Simulation summary

Formula, Space group, System, Method, Remark, Result, measured
AlGa2O6Sc, R-3, -, PBEsol, -, ΔHf -2.59 eV/atom, -
AgBr, Cmcm, -, r2SCAN, -, effective mass of electrons 0.20 m_e, AgBr (Fm-3m): electron mass = 0.29 m_e (weighted average over directions)
AlGaInP3, P3m1, -, LDA, -, calculated energy gap 0.96 eV, -
antifluorite Rb2Te, Fm-3m, -, PBE, -, V/N 53.0 A^3/atom, -
Au2La, P6/mmm, -, AM05, -, V/N 23.1 A^3/atom, -
spinel Y2CdS4, Fd-3m, -3% biaxial strain in the (001) plane, LDA, -, harmonic mean of the directional hole effective masses 0.450 m_e; strain energy per atom 10.20 meV per atom; mean in-plane normal stress in the tension-positive convention -2.289 GPa, -
ordered Mg0.5Cd0.5Se0.75Te0.25, P3m1, -, SevenNet-0 (machine-learned potential), -, elastic stiffness c44 11.63 GPa; isotropic Poisson ratio (VRH) 0.357; isotropic aggregate VP 3.673 km s⁻¹; S-wave velocity of the polycrystalline material 1.730 km s⁻¹; Debye temperature (elastic) 186.2 K, -
ordered ZnZr0.5Ti0.5O3, C2/m, "(001) biaxial strain, ε = -1%", PBE, -, harmonic mean of the directional hole effective masses 0.910 m_e; strain energy per atom 1.759 meV per atom; mean in-plane normal stress in the tension-positive convention -2.213 GPa, -
2H-SiC, P63mc, started as wurtzite, PET-OMAD-S (machine-learned potential), -, ΔHf -0.27 eV/atom, "SiC (β, cubic, F-43m): formation enthalpy = -65.3 kJ/mol (298 K)"
ordered Ga0.75Al0.25Sb0.5As0.5, Cm, -, PET-MAD-S 1.6 (machine-learned potential), without LO-TO splitting, highest optical phonon frequency at Γ 355 cm^-1, -
C, Fmmm, +3% [010]/[001] shear strain, GFN1-xTB (tight binding), -, strain energy per atom -0.016 meV per atom; shearing stress (τ) -0.018 GPa, -
CsLaMoO5, P4/nmm, pressurized to 9 GPa, HSE06@PBE, -, "calculated direct gap Eg,dir 5.087 eV", -